Computed values

V_O defect in the interface region of a-HfO₂ on a-Al₂O₃ (a-HfO₂ side, 1.7 Å from interface 2, local coordination 1 Al + 2 Hf) was studied in TASK (remark: one site in one model; shallow levels aren't counted; includes a wider rearrangement of the stack; the carrier is trapped on other atoms nearby; a lower structure may be missing), where its stable charge with the Fermi level at the VBM of amorphous HfO2 equals 2 e and its stable charge with the Fermi level at the CBM of amorphous HfO2 equals -1 e.
Within DFT-HSE06, V_O defect in the interface region of a-HfO₂ on a-SiO₂ (d = 3.1 Å from interface 1 into a-SiO₂, local coordination 2 × Si) (remark: one site in one model; shallow levels aren't counted) is found to have a stable charge with the Fermi level at the VBM of amorphous HfO2 of 2 e and a stable charge with the Fermi level at the CBM of amorphous HfO2 of -2 e.